{"compound": "YIrC2", "space_group": "Amm2", "method": "DFT-PBE", "formation energy [eV/atom]": -0.3}
{"compound": "monoclinic Al5As3Sb2", "space_group": "#8", "method": "DFT-PBEsol", "formation energy [eV/atom]": -0.3}
{"compound": "HfZr2CN2", "space_group": "P-3m1", "method": "DFT-PBE", "remark": "doubtful: it includes the strain energy of another functional's geometry", "formation energy [eV/atom]": -1.6}
{"compound": "monoclinic Si4TaTi", "space_group": "#12", "method": "PET-MAD-S 1.6 (machine-learned potential)", "formation energy [eV/atom]": -0.5}
{"compound": "tetragonal FLi4N", "space_group": "#88", "method": "PBEsol+D3", "formation energy [eV/atom]": -1.4}
{"compound": "monoclinic C3GeSi8", "space_group": "#6", "method": "PET-MAD-S 1.6 (machine-learned potential)", "formation energy [eV/atom]": 0.5}
{"compound": "monoclinic Cu5Ni", "space_group": "#12", "method": "DFT-r2SCAN", "formation energy [eV/atom]": 0.0}
{"compound": "rhombohedral AlLa2O6Sc", "space_group": "#148", "method": "MACE-MPA-0+D3(BJ) (machine-learned potential)", "formation energy [eV/atom]": -3.7}